Simulation summary

- VNiSi₃ (space group Cmmm): DFT-r2SCAN ΔHf -0.15 eV/atom